{"compound": "BaPbSiO3(SeO3)", "space_group": "P1", "method": "r2SCAN", "magnetic moment [Bohr magnetons per atom]": 0.00}
{"compound": "AgBrF5", "space_group": "P4/m", "method": "r2SCAN+rVV10", "maximum atomic magnetic moment μ_max [μB]": 0.36, "μ_0M_s [T]": 0.00, "E(lowest non-FM order) − E(FM) [meV per magnetic atom]": -27}
{"compound": "Na3AuN6", "space_group": "P-3m1", "method": "HSE06", "calculated direct band gap [eV]": 1.44}
{"compound": "NpBeBaN3", "space_group": "Cmcm", "method": "r2SCAN", "cell volume per atom [Å3/atom]": 15.0}
{"compound": "MnNiBi2O6", "space_group": "R-3", "method": "r2SCAN+U", "cell volume per atom [Å3/atom]": 11.8}
{"compound": "Sn4Ge2SbAs3", "space_group": "P3m1", "method": "r2SCAN", "enthalpy of formation [eV/atom]": -0.01}
{"compound": "Lu3LaO6", "space_group": "P21/m", "method": "r2SCAN", "enthalpy of formation [eV/atom]": -3.75}
{"compound": "Zr2NCl2", "space_group": "P-3m1", "method": "PBE", "calculated bandgap [eV]": 0.00}
{"compound": "ZnAg2O2", "space_group": "C2/c", "method": "r2SCAN", "calculated direct band gap [eV]": 0.48}
{"compound": "LaRe3CoB4", "space_group": "P-1", "method": "r2SCAN", "cell volume per atom [Å3/atom]": 12.6}
{"compound": "OsSc", "space_group": "Pm-3m", "method": "r2SCAN", "ρ [g/cm3]": 11.87, "cohesive energy (E_coh) [eV/atom]": 6.42, "total DOS at the Fermi energy [per eV per atom]": 1.13}
{"compound": "GaAlSiO4", "space_group": "P63", "method": "r2SCAN", "magnetic moment [Bohr magnetons per atom]": 0.00}